Computed values

BiSbSeTe2 (R3m), +2.4% biaxial strain in the (0001) plane by PBE+D3(BJ) -> frequency of the lowest Γ-point optical mode (negative values denote imaginary frequencies) 44.14 1/cm